Simulation summary

1. first-order saddle point for MoOCl$_3$ + HN(CH$_3$)$_2$ -> MoO(N(CH$_3$)$_2$)Cl$_2$ + HCl in the gas phase (protolysis step), doublet path: ωB97X-D3(BJ) interatomic distance R(H-Cl) of the incipient bond 1.35 Å, Mayer bond order between the bond-forming H and Cl atoms 0.80
2. gas-phase reaction CoCp2 + C6H5OH → Co(OC6H5)Cp + CpH, second reactant: a molecular model of a phenolic hydroxyl; surface modeled: an oxidised carbon mask, or a resist: ωB97M-V//ωB97X-D3(BJ) (remark: not checked against measurements; a ground state's spin is unsure) ΔH$_r$(T = 298 K) 70.5 kJ mol⁻¹, Gibbs free energy of reaction at 100 °C and 1 bar 60.1 kJ mol⁻¹, Gibbs free energy of reaction at 200 °C and 1 bar 58.0 kJ mol⁻¹, Gibbs free energy of reaction at 300 °C and 1 bar 56.1 kJ mol⁻¹, Gibbs free energy of reaction at 400 °C and 1 bar 54.3 kJ mol⁻¹
3. tetragonal ordered In$_{0.5}$Al$_{0.5}$P (P$\bar{4}$m2, tetragonal), As interstitial ($\mathrm{As_{i}}$), in the growth that favours it most, with chemical potentials relative to the elements of -0.02 eV for As: r2SCAN with HSE06 band edges (remark: a lower state may be missing; an unsure finite-size correction; not checked against measurements) energy of formation for net charge +3 with the electron chemical potential at the VBM 2.10 eV
4. interstitial Ag in OH-containing a-SiO$_2$ at one OH group per six Si, charge +1, mean over cells: PBEsol on r2SCAN geometries (remark: not checked against measurements; the glass is a bond-switching model) effective migration barrier over 10 Å, measured from the lowest site 0.57 eV